Computed values

YScZnIn (F-43m), (110) surface, 7.5 Å film by MS1 -> density of states N(E) averaged over approximately E_F ± 0.2 eV 0.957 states/eV per atom
ordered Mg0.5Zn0.5S (P-4m2), Cl atom occupying a S lattice site, +1.5% (001) epitaxial strain, dopant fraction 1/16 by DFT-PBEsol -> lattice parameter a 3.940 Å, unit-cell parameter c 5.501 Å, mean distance between the dopant and its 4 nearest neighbours 2.625 Å, relative change in mean atomic volume 1.440 %